DFT results

According to DFT-PBEsol, delafossite GaCuO₂ ((0001) in-plane biaxial strain of -1%) (remark: doubtful) has a κph ∥ c at 300 K of 45.57 W m⁻¹ K⁻¹.
According to DFT-PBEsol, Al₂BN₃ (space group I4̄m2) (remark: doubtful) has a κph ∥ c at 300 K of 42.00 W m⁻¹ K⁻¹.
At the DFT-PBEsol level, InNaO₂ (space group R3̄m) (+1% strain applied along the [0001] axis) (remark: doubtful) shows a κph ∥ c at 300 K of 4.267 W m⁻¹ K⁻¹.
At the DFT-PBEsol level, cristobalite-type BPO4 (space group I-4) (at 3 GPa) (remark: doubtful) shows a κph ∥ c at 300 K of 51.93 W m⁻¹ K⁻¹.
According to DFT-PBEsol, SnSi₂ (space group I4̄m2) (remark: doubtful) has a κph ∥ c at 300 K of 17.51 W m⁻¹ K⁻¹.
At the DFT-PBEsol level, defect chalcopyrite HgGa2S4 (space group I-4) (remark: doubtful) shows a κph ∥ c at 300 K of 3.236 W m⁻¹ K⁻¹.
According to DFT-PBEsol, α-quartz SiO₂ (remark: doubtful) has a κph ∥ c at 300 K of 7.356 W m⁻¹ K⁻¹. In experiments on it, the thermal conductivity is 10.4 W/(m K) (α-quartz, single crystal, along c, 300 K).
At the PBE+D3(BJ) level, CdCl2-type CdBr₂ (under 2 GPa) (remark: doubtful) shows a κph ∥ c at 300 K of 1.503 W m⁻¹ K⁻¹.
At the DFT-PBEsol level, Ge₅Si (space group P3m1) (remark: doubtful) shows a κph ∥ c at 300 K of 29.79 W m⁻¹ K⁻¹.
At the DFT-PBEsol level, LiBC (space group P6₃/mmc) (under 3 GPa) (remark: doubtful) shows a κph ∥ c at 300 K of 25.53 W m⁻¹ K⁻¹.
At the DFT-PBEsol level, ordered Ga₀.₅Al₀.₅As (space group P3m1) (under 4 GPa) (remark: doubtful) shows a κph ∥ c at 300 K of 25.85 W m⁻¹ K⁻¹. Experimentally, Ga0.5Al0.5As (alloy, F-43m) at ambient pressure has a thermal conductivity of 11 W/(m K) (alloy).
According to DFT-PBEsol, AlGa₂As₃ (space group I4̄m2) (+2.25% strain applied along the [100] axis) (remark: doubtful) has a κph ∥ c at 300 K of 20.84 W m⁻¹ K⁻¹.
According to DFT-PBEsol, AlGaBAs₃ (space group P3m1) (remark: doubtful) has a κph ∥ c at 300 K of 19.78 W m⁻¹ K⁻¹.
According to DFT-PBEsol, HgCs₂O₂ (space group I4/mmm) (remark: doubtful) has a κph ∥ c at 300 K of 1.569 W m⁻¹ K⁻¹.
According to DFT-PBEsol, GeSi3 (space group P3m1) (-0.8% biaxial strain in the (0001) plane) (remark: doubtful) has a κph ∥ c at 300 K of 41.07 W m⁻¹ K⁻¹. Experimentally, Si0.75Ge0.25 (alloy, amorphous) has a thermal conductivity of 0.76 W/(m K) (298 K, cross-plane, sputtered film).